Computed values

With DFT (PBEsol), we obtain for CoNi3Se4 (P-43m) (-0.5% biaxial strain in the (110) plane) a density of states within about 0.2 eV of the Fermi level of 0.767 states/eV per atom, a spin polarisation near the Fermi level of 30.92 %, a largest spin moment on one atom of 1.000 μB, an orbital moment of the most magnetic element of 0.037 μB, an energy relative to the unstrained cell of 0.248 meV/atom and a mean in-plane stress, positive in tension of -0.369 GPa.

With r2SCAN meta-GGA, we obtain for Co4Al3Si (P4/mmm) (pressure: 5 GPa) a density of states within about 0.2 eV of the Fermi level of 0.296 states/eV per atom, a spin polarisation near the Fermi level of 57.69 %, a largest spin moment on one atom of 0.709 μB and an orbital moment of the most magnetic element of 0.007 μB.

With LDA+SOC, we obtain for Ag2Te3 (R-3m) a density of states within about 0.2 eV of the Fermi level of 0.591 states/eV per atom.

With HSE06 hybrid DFT, we obtain for AuAg2InSn4 (P-3m1) a density of states within about 0.2 eV of the Fermi level of 0.401 states/eV per atom.

With mBEEF, we obtain for CoB (Pnma) a density of states within about 0.2 eV of the Fermi level of 0.176 states/eV per atom.

With MS-B86bl, we obtain for Ca2Au4Zn3Ga (P-4m2) (-1.5% uniaxial strain along [110]) (remark: doubtful) a density of states within about 0.2 eV of the Fermi level of 0.404 states/eV per atom.

With AM05, we obtain for Ru4CuAl5 (P4/mmm) (uniaxial strain ∥ [100]: -1.5%) a density of states within about 0.2 eV of the Fermi level of 0.606 states/eV per atom.

With vdW-DF2, we obtain for RuOCl2 (Immm) a density of states within about 0.2 eV of the Fermi level of 0.280 states/eV per atom and a mean Fermi velocity of 6.450 10⁵ m/s.

Calculations on SrP (P63/mmc) (started as NiAs type) with WC yield a density of states within about 0.2 eV of the Fermi level of 1.058 states/eV per atom, a mean Fermi velocity of 3.301 10⁵ m/s and an energy relative to the C2/m structure of 245.8 meV/atom.

Calculations on NbSi2O6 (P-31m) (+1.5% strain along [0001], no Poisson relaxation) with r²SCAN+rVV10 yield a density of states within about 0.2 eV of the Fermi level of 0.658 states/eV per atom.

Calculations on NbMoAl6 (P4/mmm) (-4.5% strain along [001], no Poisson relaxation) with HSE06 hybrid DFT yield a density of states within about 0.2 eV of the Fermi level of 0.301 states/eV per atom, an energy relative to the unstrained cell of 31.16 meV/atom and a uniaxial stress, positive in tension of -14.74 GPa.

With DFT-LDA, we obtain for TiPt2Se3Te3 (P3m1) a density of states within about 0.2 eV of the Fermi level of 0.443 states/eV per atom.